First-principles data

According to PBE0@PBE, Al₃InO₆ (space group #8) has a theoretical Eg of 5.8 eV.